{"formula": "orthorhombic ordered Ga₀.₇₅Al₀.₂₅P", "sg": "C222₁", "case": "Zn incorporated on the Ga sublattice (Zn(Ga)) (site 1 of 2), 1 in 12", "xc": "r2SCAN", "cell length a [angstrom]": 10.91, "lattice constant b [angstrom]": 10.91, "lattice constant c [angstrom]": 5.454, "doped-site bond distance d_avg, averaged over the 4 nearest neighbours [angstrom]": 2.355, "ΔV_atom/V_atom [%]": -0.216}
{"formula": "tetragonal InPd₂SbZr₂", "sg": "I-42d", "case": "Cu incorporated on the Pd sublattice (Cu(Pd)), 1 in 8", "xc": "r2SCAN", "cell length a [angstrom]": 6.334, "lattice constant c [angstrom]": 12.73, "doped-site bond distance d_avg, averaged over the 8 nearest neighbours [angstrom]": 2.718, "ΔV_atom/V_atom [%]": -0.772}
{"formula": "hexagonal Nb₃Te₄", "sg": "P6₃/m", "case": "Sc incorporated on the Nb sublattice (Sc(Nb)), 16.7% Sc", "xc": "r2SCAN", "cell length a [angstrom]": 10.96, "lattice constant c [angstrom]": 3.742, "doped-site bond distance d_avg, averaged over the 8 nearest neighbours [angstrom]": 3.034, "ΔV_atom/V_atom [%]": 2.815}
{"formula": "tetragonal Al₈Si", "sg": "I4/mmm", "case": "Tl incorporated on the Al sublattice (Tl(Al)) (next to 10 Al and 2 Si), 1 in 64", "xc": "r2SCAN", "cell length a [angstrom]": 8.471, "lattice constant c [angstrom]": 3.976, "doped-site bond distance d_avg, averaged over the 12 nearest neighbours [angstrom]": 2.942, "ΔV_atom/V_atom [%]": 1.286}
{"formula": "hexagonal Fe₃RuY₂", "sg": "P6₃/mmc", "case": "Zr incorporated on the Y sublattice (Zr(Y)), 1 in 12", "xc": "PBEsol", "cell length a [angstrom]": 5.023, "lattice constant c [angstrom]": 8.532, "doped-site bond distance d_avg, averaged over the 16 nearest neighbours [angstrom]": 2.984, "ΔV_atom/V_atom [%]": -0.689}
{"formula": "tetragonal Hf₃Te", "sg": "I-4", "xc": "r2SCAN", "cell length a [angstrom]": 11.22, "lattice constant c [angstrom]": 5.595, "density [g/cm^3]": 12.51, "average nearest-neighbor distance ⟨dNN⟩ [angstrom]": 2.870, "smallest interatomic separation [angstrom]": 2.866}
{"formula": "orthorhombic CaO₃Ti", "case": "Pb incorporated on the Ti sublattice (Pb(Ti)), 1 in 8", "xc": "r2SCAN", "cell length a [angstrom]": 5.530, "lattice constant b [angstrom]": 7.686, "lattice constant c [angstrom]": 5.407, "doped-site bond distance d_avg, averaged over the 6 nearest neighbours [angstrom]": 2.122, "ΔV_atom/V_atom [%]": 3.135}
{"formula": "TiW2", "sg": "I4/mmm", "xc": "r2SCAN", "cell length a [angstrom]": 3.164, "lattice constant c [angstrom]": 9.550, "density [g/cm^3]": 14.44, "average nearest-neighbor distance ⟨dNN⟩ [angstrom]": 2.711, "smallest interatomic separation [angstrom]": 2.676}
{"formula": "cubic Ag₃AsSe₄", "sg": "P-43m", "xc": "r2SCAN", "cell length a [angstrom]": 5.939}
{"formula": "trigonal As₂Cs₃Na₂Rb", "sg": "P3m1", "xc": "r2SCAN", "cell length a [angstrom]": 5.437, "lattice constant c [angstrom]": 12.36, "density [g/cm^3]": 3.569, "average nearest-neighbor distance ⟨dNN⟩ [angstrom]": 3.416, "smallest interatomic separation [angstrom]": 3.139}
{"formula": "cubic MgOSc₃", "sg": "Pm-3m", "xc": "r2SCAN", "cell length a [angstrom]": 4.479}
{"formula": "orthorhombic S₃ScU", "sg": "Cmcm", "case": "Sb incorporated on the S sublattice (Sb(S)) (site 1 of 2), 8.33% Sb", "xc": "PBEsol", "cell length a [angstrom]": 3.676, "lattice constant b [angstrom]": 12.09, "lattice constant c [angstrom]": 9.133, "doped-site bond distance d_avg, averaged over the 4 nearest neighbours [angstrom]": 2.891, "ΔV_atom/V_atom [%]": 3.280}
{"formula": "rhombohedral CuPd₃Se₆", "sg": "R3", "case": "C incorporated on the Se sublattice (C(Se)) (site 1 of 2), 1 in 24", "xc": "r2SCAN", "cell length a [angstrom]": 6.382, "lattice constant c [angstrom]": 16.63, "doped-site bond distance d_avg, averaged over the 4 nearest neighbours [angstrom]": 2.048, "ΔV_atom/V_atom [%]": -2.044}
{"formula": "triclinic Cu₃La₃Ni", "sg": "P-1", "case": "Fe incorporated on the Cu sublattice (Fe(Cu)) (next to 2 Cu), 1 in 12", "xc": "r2SCAN", "cell length a [angstrom]": 3.986, "lattice constant b [angstrom]": 5.725, "lattice constant c [angstrom]": 15.00, "ΔV_atom/V_atom [%]": -0.155}
{"formula": "Ba2SnBiO6", "sg": "Fm-3m", "xc": "r2SCAN", "cell length a [angstrom]": 8.513}
{"formula": "8H-CSi", "case": "Ir incorporated on the Si sublattice (Ir(Si)) (site 3 of 4), 12.5% Ir", "xc": "r2SCAN", "cell length a [angstrom]": 3.073, "lattice constant c [angstrom]": 20.67, "doped-site bond distance d_avg, averaged over the 4 nearest neighbours [angstrom]": 2.042, "ΔV_atom/V_atom [%]": 2.329}